Relaxed structures from a DFT study of SiMe3(NMe2) adsorbed on bare tetragonal W2N(001), of the β-Mo2N type

They can include metastable forms and reference structures, such as a clean host or a free molecule. Learned potentials proposed many of the starting structures, and made any amorphous part.

A slab (C5H15N33SiW64), relaxed in r2SCAN+rVV10 with the first 48 atoms held:
118
Lattice="12.1025 0 0 0 12.1025 0 0 0 27" pbc="T T F"
W 3.026 0 5
W 9.077 0 5
W 0 3.026 5
W 6.051 3.026 5
W 3.026 6.051 5
W 9.077 6.051 5
W 0 9.077 5
W 6.051 9.077 5
N 4.538 1.513 5.143
N 10.59 1.513 5.143
N 1.513 4.538 5.143
N 7.564 4.538 5.143
N 4.538 7.564 5.143
N 10.59 7.564 5.143
N 1.513 10.59 5.143
N 7.564 10.59 5.143
W 0 0 5.286
W 6.051 0 5.286
W 3.026 3.026 5.286
W 9.077 3.026 5.286
W 0 6.051 5.286
W 6.051 6.051 5.286
W 3.026 9.077 5.286
W 9.077 9.077 5.286
W 1.513 1.513 6.96
W 7.564 1.513 6.96
W 4.538 4.538 6.96
W 10.59 4.538 6.96
W 1.513 7.564 6.96
W 7.564 7.564 6.96
W 4.538 10.59 6.96
W 10.59 10.59 6.96
N 3.026 0 7.103
N 9.077 0 7.103
N 0 3.026 7.103
N 6.051 3.026 7.103
N 3.026 6.051 7.103
N 9.077 6.051 7.103
N 0 9.077 7.103
N 6.051 9.077 7.103
W 4.538 1.513 7.246
W 10.59 1.513 7.246
W 1.513 4.538 7.246
W 7.564 4.538 7.246
W 4.538 7.564 7.246
W 10.59 7.564 7.246
W 1.513 10.59 7.246
W 7.564 10.59 7.246
N 1.516 1.508 9.046
W 0.022 0.013 9.146
W 6.037 0.011 9.145
N 7.56 1.514 9.076
W 9.075 3.03 9.142
N 4.528 4.524 9.078
N 10.594 4.535 9.075
W 6.045 6.044 9.144
W 12.098 6.053 9.143
N 1.512 7.568 9.076
N 7.565 7.564 9.08
W 3.015 9.091 9.145
W 9.085 9.084 9.144
N 4.528 10.6 9.069
N 10.604 10.601 9.077
W 3.011 3.003 9.15
W 6.056 3.031 9.343
W 3.034 6.06 9.336
W 9.075 6.052 9.343
W 6.053 9.073 9.335
W 12.098 9.073 9.343
W 9.069 12.096 9.335
W 3.014 0.011 9.363
W 0.009 3.017 9.356
W 4.549 1.515 10.992
W 10.567 1.503 10.97
W 7.566 4.538 10.983
W 1.522 4.562 10.971
W 4.54 7.565 10.983
W 10.59 7.562 10.982
W 1.51 10.581 10.993
W 7.564 10.588 10.982
W 7.582 1.512 11.082
W 10.592 4.537 11.079
W 4.579 4.59 11.084
W 1.513 7.545 11.082
W 7.564 7.563 11.083
W 10.535 10.548 11.084
W 4.568 10.563 11.069
W 1.499 1.533 11.157
N 3.038 3.057 11.303
N 3.034 9.066 11.339
N 6.063 12.095 11.341
N 12.073 12.093 11.296
N 9.074 3.035 11.357
N 6.071 6.071 11.372
N 12.093 6.054 11.358
N 9.056 9.055 11.372
H 4.283 1.898 13.269
H 1.087 10.849 13.251
H 11.33 2.119 13.415
H 0.927 3.799 13.425
N 1.301 1.72 13.504
H 4.781 0.206 13.596
H 2.778 10.332 13.565
H 11.73 0.411 13.714
H 2.629 3.378 13.725
C 12.014 1.436 13.944
C 4.2 1.05 13.978
C 1.601 3.105 13.952
C 1.939 10.914 13.957
Si 2.428 0.574 14.358
H 1.576 10.394 14.849
H 4.709 1.411 14.877
H 11.9 1.617 15.018
H 1.418 3.215 15.027
C 2.209 0.774 16.208
H 1.203 0.527 16.553
H 2.462 1.774 16.564
H 2.895 0.076 16.698

A slab (C5H15N33SiW64), relaxed in r2SCAN+rVV10 with the first 48 atoms held:
118
Lattice="12.1025 0 0 0 12.1025 0 0 0 27" pbc="T T F"
W 3.026 0 5
W 9.077 0 5
W 0 3.026 5
W 6.051 3.026 5
W 3.026 6.051 5
W 9.077 6.051 5
W 0 9.077 5
W 6.051 9.077 5
N 4.538 1.513 5.143
N 10.59 1.513 5.143
N 1.513 4.538 5.143
N 7.564 4.538 5.143
N 4.538 7.564 5.143
N 10.59 7.564 5.143
N 1.513 10.59 5.143
N 7.564 10.59 5.143
W 0 0 5.286
W 6.051 0 5.286
W 3.026 3.026 5.286
W 9.077 3.026 5.286
W 0 6.051 5.286
W 6.051 6.051 5.286
W 3.026 9.077 5.286
W 9.077 9.077 5.286
W 1.513 1.513 6.96
W 7.564 1.513 6.96
W 4.538 4.538 6.96
W 10.59 4.538 6.96
W 1.513 7.564 6.96
W 7.564 7.564 6.96
W 4.538 10.59 6.96
W 10.59 10.59 6.96
N 3.026 0 7.103
N 9.077 0 7.103
N 0 3.026 7.103
N 6.051 3.026 7.103
N 3.026 6.051 7.103
N 9.077 6.051 7.103
N 0 9.077 7.103
N 6.051 9.077 7.103
W 4.538 1.513 7.246
W 10.59 1.513 7.246
W 1.513 4.538 7.246
W 7.564 4.538 7.246
W 4.538 7.564 7.246
W 10.59 7.564 7.246
W 1.513 10.59 7.246
W 7.564 10.59 7.246
N 4.542 10.588 9.048
W 0.006 0.003 9.141
N 1.522 1.508 9.079
N 7.557 1.502 9.073
W 3.022 3.024 9.141
W 9.072 3.017 9.146
N 4.54 4.547 9.074
N 10.591 4.538 9.079
W 0.004 6.055 9.139
N 1.53 7.574 9.074
N 7.556 7.571 9.076
W 9.07 9.077 9.146
N 10.592 10.589 9.076
W 6.039 12.089 9.118
W 6.045 6.064 9.151
W 3.052 9.095 9.166
W 9.09 0.008 9.337
W 6.057 3.031 9.333
W 12.1 3.023 9.345
W 3.013 6.037 9.342
W 9.075 6.045 9.338
W 12.1 9.073 9.335
W 6.034 9.08 9.367
W 3.03 12.075 9.363
W 4.556 1.535 10.966
W 10.596 1.508 10.987
W 1.511 4.536 10.982
W 7.562 4.543 10.984
W 4.527 7.544 11.006
W 10.586 7.564 10.98
W 1.49 10.586 10.986
W 7.581 10.609 10.963
W 1.519 1.507 11.084
W 7.611 1.561 11.08
W 4.536 4.491 11.079
W 10.588 4.54 11.083
W 1.454 7.521 11.074
W 7.598 7.559 11.081
W 10.589 10.581 11.082
W 4.546 10.58 11.16
N 6.061 0.026 11.262
N 6.059 6.029 11.334
N 2.981 9.065 11.322
N 12.094 0.003 11.352
N 3.011 3.018 11.364
N 9.099 3.043 11.371
N 12.079 6.031 11.372
N 9.08 9.079 11.364
H 3.616 7.298 13.061
H 5.375 7.782 13.252
H 6.803 11.319 13.383
H 1.779 10.372 13.505
N 4.783 10.666 13.52
H 4.947 0.677 13.562
H 6.606 9.56 13.603
H 3.292 0.064 13.744
C 4.389 7.713 13.745
C 6.221 10.54 13.891
C 4.331 11.996 14.018
H 1.452 8.851 14.325
Si 3.877 9.371 14.43
C 2.055 9.761 14.376
H 4.498 6.946 14.515
H 6.365 10.685 14.967
H 4.452 12.073 15.106
H 1.751 10.319 15.265
C 4.407 9.396 16.225
H 5.424 9.032 16.376
H 4.319 10.378 16.695
H 3.738 8.723 16.77

A slab (C5H15N33SiW64), relaxed in r2SCAN+rVV10 with the first 48 atoms held:
118
Lattice="12.1025 0 0 0 12.1025 0 0 0 27" pbc="T T F"
W 3.026 0 5
W 9.077 0 5
W 0 3.026 5
W 6.051 3.026 5
W 3.026 6.051 5
W 9.077 6.051 5
W 0 9.077 5
W 6.051 9.077 5
N 4.538 1.513 5.143
N 10.59 1.513 5.143
N 1.513 4.538 5.143
N 7.564 4.538 5.143
N 4.538 7.564 5.143
N 10.59 7.564 5.143
N 1.513 10.59 5.143
N 7.564 10.59 5.143
W 0 0 5.286
W 6.051 0 5.286
W 3.026 3.026 5.286
W 9.077 3.026 5.286
W 0 6.051 5.286
W 6.051 6.051 5.286
W 3.026 9.077 5.286
W 9.077 9.077 5.286
W 1.513 1.513 6.96
W 7.564 1.513 6.96
W 4.538 4.538 6.96
W 10.59 4.538 6.96
W 1.513 7.564 6.96
W 7.564 7.564 6.96
W 4.538 10.59 6.96
W 10.59 10.59 6.96
N 3.026 0 7.103
N 9.077 0 7.103
N 0 3.026 7.103
N 6.051 3.026 7.103
N 3.026 6.051 7.103
N 9.077 6.051 7.103
N 0 9.077 7.103
N 6.051 9.077 7.103
W 4.538 1.513 7.246
W 10.59 1.513 7.246
W 1.513 4.538 7.246
W 7.564 4.538 7.246
W 4.538 7.564 7.246
W 10.59 7.564 7.246
W 1.513 10.59 7.246
W 7.564 10.59 7.246
N 4.544 10.586 9.046
W 12.101 0.004 9.142
N 1.517 1.509 9.075
N 7.553 1.498 9.077
W 3.021 3.028 9.143
W 9.069 3.018 9.144
N 4.538 4.543 9.076
N 10.589 4.537 9.08
W 0.007 6.057 9.144
W 6.041 6.065 9.145
N 1.527 7.575 9.078
N 7.554 7.575 9.069
W 3.048 9.092 9.15
W 9.063 9.088 9.145
N 10.585 10.591 9.076
W 6.039 12.081 9.146
W 9.082 0.005 9.343
W 6.058 3.033 9.335
W 12.101 3.027 9.343
W 3.021 6.047 9.343
W 9.081 6.049 9.335
W 12.095 9.069 9.335
W 6.04 9.088 9.363
W 3.034 12.093 9.356
W 4.548 1.536 10.969
W 10.591 1.513 10.983
W 1.513 4.537 10.983
W 7.566 4.539 10.982
W 4.536 7.553 10.99
W 10.59 7.562 10.982
W 1.49 10.58 10.971
W 7.573 10.593 10.995
W 1.514 1.51 11.079
W 7.606 1.569 11.084
W 4.54 4.521 11.082
W 10.591 4.539 11.083
W 1.463 7.524 11.085
W 7.59 7.532 11.069
W 10.611 10.589 11.081
W 4.516 10.601 11.157
N 6.058 0.031 11.294
N 6.057 6.04 11.343
N 2.995 9.063 11.305
N 9.089 9.067 11.335
N 12.1 0.009 11.358
N 3.016 3.029 11.357
N 9.099 3.047 11.373
N 12.084 6.031 11.372
H 7.304 11.057 13.222
H 4.205 7.808 13.293
H 3.903 0.762 13.407
H 2.25 11.139 13.439
H 7.833 9.36 13.509
N 4.335 10.799 13.504
H 5.891 7.329 13.648
H 5.618 0.392 13.707
H 2.701 9.444 13.731
C 4.597 0.093 13.939
C 7.258 10.195 13.918
C 5.042 7.915 14.01
C 2.959 10.476 13.96
Si 5.505 9.697 14.356
H 7.799 10.553 14.8
H 4.676 7.427 14.919
H 4.415 0.208 15.013
H 2.852 10.655 15.036
C 5.335 9.942 16.206
H 5.597 10.95 16.531
H 4.34 9.702 16.585
H 6.037 9.257 16.694

A slab (C5H15N33SiW64), relaxed in r2SCAN+rVV10 with the first 48 atoms held:
118
Lattice="12.1025 0 0 0 12.1025 0 0 0 27" pbc="T T F"
W 3.026 0 5
W 9.077 0 5
W 0 3.026 5
W 6.051 3.026 5
W 3.026 6.051 5
W 9.077 6.051 5
W 0 9.077 5
W 6.051 9.077 5
N 4.538 1.513 5.143
N 10.59 1.513 5.143
N 1.513 4.538 5.143
N 7.564 4.538 5.143
N 4.538 7.564 5.143
N 10.59 7.564 5.143
N 1.513 10.59 5.143
N 7.564 10.59 5.143
W 0 0 5.286
W 6.051 0 5.286
W 3.026 3.026 5.286
W 9.077 3.026 5.286
W 0 6.051 5.286
W 6.051 6.051 5.286
W 3.026 9.077 5.286
W 9.077 9.077 5.286
W 1.513 1.513 6.96
W 7.564 1.513 6.96
W 4.538 4.538 6.96
W 10.59 4.538 6.96
W 1.513 7.564 6.96
W 7.564 7.564 6.96
W 4.538 10.59 6.96
W 10.59 10.59 6.96
N 3.026 0 7.103
N 9.077 0 7.103
N 0 3.026 7.103
N 6.051 3.026 7.103
N 3.026 6.051 7.103
N 9.077 6.051 7.103
N 0 9.077 7.103
N 6.051 9.077 7.103
W 4.538 1.513 7.246
W 10.59 1.513 7.246
W 1.513 4.538 7.246
W 7.564 4.538 7.246
W 4.538 7.564 7.246
W 10.59 7.564 7.246
W 1.513 10.59 7.246
W 7.564 10.59 7.246
N 4.537 10.593 9.048
N 1.519 1.504 9.076
N 7.553 1.506 9.073
W 3.026 3.019 9.146
W 9.068 3.021 9.146
N 4.538 4.54 9.076
N 10.589 4.54 9.079
W 0.004 6.056 9.139
W 6.055 6.057 9.14
N 1.523 7.581 9.073
N 7.56 7.573 9.078
W 9.075 9.073 9.14
N 10.598 10.592 9.074
W 6.038 12.09 9.118
W 3.043 9.104 9.166
W 0.013 12.097 9.15
W 9.081 0.006 9.333
W 6.059 3.038 9.337
W 12.096 3.023 9.338
W 3.022 6.048 9.335
W 9.074 6.048 9.345
W 12.087 9.064 9.342
W 6.024 9.081 9.363
W 3.029 12.086 9.367
W 4.558 1.529 10.963
W 10.595 1.511 10.984
W 1.513 4.535 10.98
W 7.56 4.544 10.987
W 4.535 7.541 10.985
W 10.587 7.563 10.982
W 1.491 10.58 11.005
W 7.585 10.608 10.967
W 1.509 1.547 11.081
W 7.612 1.558 11.08
W 4.53 4.538 11.082
W 10.591 4.536 11.083
W 1.471 7.506 11.074
W 7.558 7.57 11.084
W 10.54 10.586 11.078
W 4.527 10.595 11.16
N 6.076 0.008 11.263
N 12.079 0.009 11.332
N 3.013 9.032 11.323
N 3.028 3.03 11.364
N 9.093 3.047 11.37
N 6.054 6.042 11.352
N 12.082 6.028 11.372
N 9.069 9.062 11.364
H 1.233 9.679 13.056
H 1.736 11.437 13.232
H 5.287 0.734 13.388
H 4.262 7.81 13.513
N 4.609 10.825 13.521
H 3.526 0.559 13.61
H 6.725 10.961 13.568
H 6.092 9.314 13.741
C 1.651 10.456 13.734
C 4.503 0.161 13.895
C 5.932 10.353 14.02
H 2.754 7.517 14.365
C 3.673 8.109 14.391
Si 3.302 9.935 14.43
H 0.881 10.582 14.499
H 4.65 0.3 14.972
H 6.009 10.468 15.109
H 4.243 7.81 15.275
C 3.321 10.476 16.222
H 2.963 11.497 16.363
H 4.299 10.385 16.698
H 2.639 9.816 16.768

A slab (C5H15N33SiW64), relaxed in r2SCAN+rVV10 with the first 48 atoms held:
118
Lattice="12.1025 0 0 0 12.1025 0 0 0 27" pbc="T T F"
W 3.026 0 5
W 9.077 0 5
W 0 3.026 5
W 6.051 3.026 5
W 3.026 6.051 5
W 9.077 6.051 5
W 0 9.077 5
W 6.051 9.077 5
N 4.538 1.513 5.143
N 10.59 1.513 5.143
N 1.513 4.538 5.143
N 7.564 4.538 5.143
N 4.538 7.564 5.143
N 10.59 7.564 5.143
N 1.513 10.59 5.143
N 7.564 10.59 5.143
W 0 0 5.286
W 6.051 0 5.286
W 3.026 3.026 5.286
W 9.077 3.026 5.286
W 0 6.051 5.286
W 6.051 6.051 5.286
W 3.026 9.077 5.286
W 9.077 9.077 5.286
W 1.513 1.513 6.96
W 7.564 1.513 6.96
W 4.538 4.538 6.96
W 10.59 4.538 6.96
W 1.513 7.564 6.96
W 7.564 7.564 6.96
W 4.538 10.59 6.96
W 10.59 10.59 6.96
N 3.026 0 7.103
N 9.077 0 7.103
N 0 3.026 7.103
N 6.051 3.026 7.103
N 3.026 6.051 7.103
N 9.077 6.051 7.103
N 0 9.077 7.103
N 6.051 9.077 7.103
W 4.538 1.513 7.246
W 10.59 1.513 7.246
W 1.513 4.538 7.246
W 7.564 4.538 7.246
W 4.538 7.564 7.246
W 10.59 7.564 7.246
W 1.513 10.59 7.246
W 7.564 10.59 7.246
N 1.523 1.516 9.034
W 9.071 3.015 9.046
N 7.575 1.529 9.07
W 3.01 3.02 9.1
N 4.529 4.533 9.077
N 10.58 4.531 9.086
N 1.51 7.562 9.081
N 7.559 7.572 9.071
W 3.035 9.072 9.137
W 9.086 9.088 9.141
N 4.551 10.607 9.082
N 10.603 10.609 9.077
W 0.027 0.025 9.15
W 6.067 0.014 9.154
W 6.039 6.036 9.159
W 12.086 6.018 9.169
W 0.022 3.028 9.313
W 6.045 3.027 9.34
W 3.038 6.068 9.344
W 9.073 6.077 9.333
W -0.001 9.079 9.335
W 6.035 9.066 9.338
W 9.063 12.091 9.338
W 3.011 12.088 9.351
W 4.547 1.537 10.965
W 10.609 1.553 11.031
W 1.468 4.486 11.03
W 7.659 4.548 10.975
W 4.528 7.567 10.985
W 10.591 7.613 10.955
W 1.518 10.551 10.974
W 7.575 10.591 10.975
W 7.432 1.413 11.081
N 9.052 2.962 11.116
W 4.594 4.599 11.085
W 1.514 7.569 11.083
W 7.533 7.575 11.067
W 10.516 10.546 11.078
W 4.505 10.591 11.083
W 1.43 1.564 11.158
N 3.069 3.028 11.221
W 10.644 4.604 11.167
N 0.006 12.007 11.28
N 0.01 6.127 11.366
N 6.07 6.075 11.385
N 3.034 9.052 11.373
N 9.034 9.054 11.39
N 5.993 12.031 11.406
H 10.065 0.973 13.003
Si 12.101 2.861 12.983
H 8.256 4.821 12.965
C 9.387 4.996 13.001
N 1.423 1.597 13.351
H 9.444 6.025 13.372
C 10.597 1.773 13.585
H 2.807 3.184 13.608
H 0.285 11.929 13.624
H 3.495 1.56 13.756
H 9.625 4.334 13.836
H 9.799 2.434 13.917
H 2.027 11.753 13.868
C 1.166 0.318 14.024
C 2.613 2.181 13.982
H 10.966 1.201 14.437
H 1.185 4.556 14.411
C 0.247 4.001 14.488
H 11.553 4.742 14.539
H 1.04 0.468 15.103
H 2.486 2.223 15.069
H 0.258 3.432 15.424

A slab (C5H15N33SiW64), relaxed in rev-vdW-DF2 with the first 48 atoms held:
118
Lattice="12.1522 0 0 0 12.1522 0 0 0 27.1107" pbc="T T F"
W 3.038 0 5.021
W 9.114 0 5.021
W 0 3.038 5.021
W 6.076 3.038 5.021
W 3.038 6.076 5.021
W 9.114 6.076 5.021
W 0 9.114 5.021
W 6.076 9.114 5.021
N 4.557 1.519 5.164
N 10.633 1.519 5.164
N 1.519 4.557 5.164
N 7.595 4.557 5.164
N 4.557 7.595 5.164
N 10.633 7.595 5.164
N 1.519 10.633 5.164
N 7.595 10.633 5.164
W 0 0 5.308
W 6.076 0 5.308
W 3.038 3.038 5.308
W 9.114 3.038 5.308
W 0 6.076 5.308
W 6.076 6.076 5.308
W 3.038 9.114 5.308
W 9.114 9.114 5.308
W 1.519 1.519 6.989
W 7.595 1.519 6.989
W 4.557 4.557 6.989
W 10.633 4.557 6.989
W 1.519 7.595 6.989
W 7.595 7.595 6.989
W 4.557 10.633 6.989
W 10.633 10.633 6.989
N 3.038 0 7.132
N 9.114 0 7.132
N 0 3.038 7.132
N 6.076 3.038 7.132
N 3.038 6.076 7.132
N 9.114 6.076 7.132
N 0 9.114 7.132
N 6.076 9.114 7.132
W 4.557 1.519 7.276
W 10.633 1.519 7.276
W 1.519 4.557 7.276
W 7.595 4.557 7.276
W 4.557 7.595 7.276
W 10.633 7.595 7.276
W 1.519 10.633 7.276
W 7.595 10.633 7.276
N 1.522 1.516 9.095
N 7.592 1.52 9.119
N 4.549 4.548 9.12
N 10.638 4.553 9.119
N 1.517 7.599 9.119
N 7.595 7.596 9.121
N 4.548 10.642 9.114
N 10.643 10.641 9.12
W 0.019 0.012 9.193
W 6.065 0.008 9.185
W 3.025 3.02 9.191
W 9.113 3.043 9.182
W 6.07 6.071 9.183
W 12.148 6.077 9.181
W 3.029 9.125 9.186
W 9.119 9.12 9.183
W 3.026 0.01 9.402
W 0.01 3.028 9.401
W 6.08 3.043 9.384
W 3.045 6.083 9.38
W 9.113 6.077 9.385
W 6.078 9.112 9.38
W 12.148 9.111 9.384
W 9.107 12.146 9.379
W 4.569 1.523 11.045
W 10.61 1.512 11.03
W 1.527 4.579 11.031
W 7.597 4.558 11.045
W 4.56 7.596 11.045
W 10.632 7.594 11.044
W 1.516 10.622 11.049
W 7.595 10.631 11.044
W 7.607 1.519 11.136
W 4.592 4.598 11.138
W 10.636 4.556 11.134
W 1.519 7.579 11.136
W 7.596 7.595 11.136
W 4.578 10.616 11.125
W 10.589 10.598 11.138
W 1.511 1.53 11.218
N 12.125 12.143 11.349
N 9.11 3.046 11.395
N 3.051 3.064 11.351
N 6.092 6.091 11.409
N 12.144 6.08 11.396
N 3.045 9.104 11.384
N 9.098 9.098 11.409
N 6.085 12.147 11.386
H 1.112 10.854 13.325
H 4.352 1.808 13.375
H 11.403 2.135 13.474
H 0.991 3.803 13.492
N 1.33 1.707 13.578
H 2.794 10.328 13.713
H 4.823 0.128 13.803
H 11.783 0.412 13.787
H 2.695 3.347 13.799
C 12.08 1.443 14.014
C 1.654 3.092 14.026
C 4.232 0.996 14.131
C 1.941 10.924 14.07
Si 2.439 0.541 14.469
H 4.709 1.399 15.041
H 1.536 10.418 14.963
H 11.962 1.633 15.096
H 1.469 3.21 15.109
C 2.179 0.758 16.323
H 1.158 0.513 16.65
H 2.429 1.767 16.682
H 2.859 0.056 16.834

A slab (C5H15N33SiW64), relaxed in vdW-DF2 with the first 48 atoms held:
118
Lattice="12.4571 0 0 0 12.4571 0 0 0 27.7911" pbc="T T F"
W 3.115 0 5.146
W 9.343 0 5.146
W 0 3.115 5.146
W 6.228 3.115 5.146
W 3.115 6.228 5.146
W 9.343 6.228 5.146
W 0 9.343 5.146
W 6.228 9.343 5.146
N 4.671 1.557 5.294
N 10.9 1.557 5.294
N 1.557 4.671 5.294
N 7.786 4.671 5.294
N 4.671 7.786 5.294
N 10.9 7.786 5.294
N 1.557 10.9 5.294
N 7.786 10.9 5.294
W 0 0 5.441
W 6.228 0 5.441
W 3.115 3.115 5.441
W 9.343 3.115 5.441
W 0 6.228 5.441
W 6.228 6.228 5.441
W 3.115 9.343 5.441
W 9.343 9.343 5.441
W 1.557 1.557 7.164
W 7.786 1.557 7.164
W 4.671 4.671 7.164
W 10.9 4.671 7.164
W 1.557 7.786 7.164
W 7.786 7.786 7.164
W 4.671 10.9 7.164
W 10.9 10.9 7.164
N 3.115 0 7.311
N 9.343 0 7.311
N 0 3.115 7.311
N 6.228 3.115 7.311
N 3.115 6.228 7.311
N 9.343 6.228 7.311
N 0 9.343 7.311
N 6.228 9.343 7.311
W 4.671 1.557 7.458
W 10.9 1.557 7.458
W 1.557 4.671 7.458
W 7.786 4.671 7.458
W 4.671 7.786 7.458
W 10.9 7.786 7.458
W 1.557 10.9 7.458
W 7.786 10.9 7.458
W 12.448 6.22 9.34
W 12.449 12.449 9.296
N 1.538 1.535 9.389
N 7.771 1.546 9.359
W 9.34 3.127 9.413
N 4.661 4.659 9.367
N 10.906 4.662 9.357
W 6.235 6.234 9.362
N 1.542 7.771 9.359
N 7.784 7.782 9.359
W 3.119 9.342 9.414
W 9.347 9.347 9.417
N 4.661 10.905 9.355
N 10.905 10.906 9.356
W 6.218 12.454 9.355
W 3.099 3.096 9.466
W 3.121 0.042 9.699
W 0.048 3.125 9.704
W 6.26 3.142 9.67
W 9.35 6.234 9.675
W 3.141 6.261 9.669
W 6.235 9.348 9.671
W 12.454 9.338 9.671
W 9.333 12.448 9.668
W 4.759 1.504 11.319
W 10.955 1.476 11.291
W 7.731 4.727 11.336
W 1.504 4.773 11.316
W 4.73 7.731 11.337
W 10.966 7.724 11.332
W 1.473 10.959 11.302
W 7.727 10.961 11.332
W 7.914 1.654 11.437
W 10.826 4.589 11.436
W 4.66 4.665 11.439
W 1.666 7.916 11.439
W 7.855 7.853 11.438
W 4.609 10.828 11.428
W 10.784 10.778 11.441
N 0.011 0.013 11.509
W 1.718 1.707 11.547
N 6.251 0.011 11.593
N 0.011 6.252 11.576
N 6.256 6.254 11.639
N 3.147 9.366 11.748
N 9.36 3.134 11.754
N 3.203 3.203 11.756
N 9.319 9.32 11.752
H 4.812 0.921 13.846
H 11.788 1.899 13.912
H 0.772 3.829 13.91
H 2.339 11.158 13.997
N 1.459 1.813 14.112
H 12.426 0.265 14.165
H 2.49 3.687 14.329
C 0.075 1.307 14.455
C 1.498 3.274 14.509
H 4.571 2.484 14.652
C 4.448 1.404 14.76
C 2.394 11.501 15.033
Si 2.681 0.899 15.179
H 12.324 1.415 15.526
H 3.23 10.971 15.502
H 1.478 11.19 15.542
H 5.112 1.075 15.567
H 1.236 3.405 15.564
C 2.394 1.381 16.993
H 2.686 2.412 17.209
H 1.361 1.245 17.321
H 3.018 0.731 17.615

A slab (C5H15N33SiW64), relaxed in rev-vdW-DF2 with the first 48 atoms held:
118
Lattice="12.1522 0 0 0 12.1522 0 0 0 27.1107" pbc="T T F"
W 3.038 0 5.021
W 9.114 0 5.021
W 0 3.038 5.021
W 6.076 3.038 5.021
W 3.038 6.076 5.021
W 9.114 6.076 5.021
W 0 9.114 5.021
W 6.076 9.114 5.021
N 4.557 1.519 5.164
N 10.633 1.519 5.164
N 1.519 4.557 5.164
N 7.595 4.557 5.164
N 4.557 7.595 5.164
N 10.633 7.595 5.164
N 1.519 10.633 5.164
N 7.595 10.633 5.164
W 0 0 5.308
W 6.076 0 5.308
W 3.038 3.038 5.308
W 9.114 3.038 5.308
W 0 6.076 5.308
W 6.076 6.076 5.308
W 3.038 9.114 5.308
W 9.114 9.114 5.308
W 1.519 1.519 6.989
W 7.595 1.519 6.989
W 4.557 4.557 6.989
W 10.633 4.557 6.989
W 1.519 7.595 6.989
W 7.595 7.595 6.989
W 4.557 10.633 6.989
W 10.633 10.633 6.989
N 3.038 0 7.132
N 9.114 0 7.132
N 0 3.038 7.132
N 6.076 3.038 7.132
N 3.038 6.076 7.132
N 9.114 6.076 7.132
N 0 9.114 7.132
N 6.076 9.114 7.132
W 4.557 1.519 7.276
W 10.633 1.519 7.276
W 1.519 4.557 7.276
W 7.595 4.557 7.276
W 4.557 7.595 7.276
W 10.633 7.595 7.276
W 1.519 10.633 7.276
W 7.595 10.633 7.276
N 1.525 1.52 9.076
N 7.601 1.533 9.114
W 9.115 3.034 9.119
N 4.55 4.553 9.12
N 10.628 4.555 9.116
N 1.515 7.593 9.121
N 7.588 7.603 9.113
N 4.562 10.646 9.124
N 10.641 10.65 9.119
W 0.022 0.022 9.191
W 6.086 0.009 9.19
W 3.022 3.031 9.158
W 12.133 6.046 9.203
W 6.068 6.062 9.198
W 3.044 9.108 9.176
W 9.122 9.125 9.18
W 0.022 3.038 9.355
W 6.07 3.04 9.383
W 3.046 6.09 9.386
W 9.109 6.103 9.374
W 6.064 9.111 9.38
W 12.146 9.113 9.379
W 3.027 12.147 9.393
W 9.105 12.147 9.38
W 4.571 1.536 11.029
W 7.677 4.577 11.04
W 4.548 7.597 11.044
W 10.639 7.639 11.023
W 1.522 10.596 11.033
W 7.603 10.639 11.035
W 7.485 1.438 11.134
W 10.657 1.55 11.088
W 1.465 4.511 11.088
W 4.594 4.612 11.138
W 1.524 7.606 11.137
W 7.569 7.612 11.121
W 4.532 10.643 11.137
W 10.568 10.589 11.133
W 1.463 1.577 11.213
N 9.086 2.971 11.202
W 10.648 4.606 11.215
N 3.084 3.046 11.291
N 0.011 12.072 11.323
N 0 6.137 11.389
N 6.089 6.097 11.421
N 3.049 9.097 11.407
N 9.078 9.099 11.426
N 6.034 12.098 11.442
H 8.267 4.851 13.031
H 10.124 0.979 13.064
Si 0.009 2.885 13.069
C 9.408 5.026 13.056
N 1.438 1.615 13.416
H 9.474 6.063 13.427
C 10.651 1.788 13.658
H 2.825 3.214 13.688
H 0.291 11.985 13.678
H 3.518 1.578 13.839
H 9.655 4.355 13.893
H 2.043 11.813 13.946
H 9.84 2.45 13.984
C 1.173 0.332 14.091
C 2.627 2.202 14.06
H 11.012 1.21 14.52
H 1.181 4.597 14.509
C 0.243 4.026 14.586
H 11.581 4.76 14.636
H 1.03 0.486 15.176
H 2.489 2.241 15.155
H 0.257 3.449 15.526
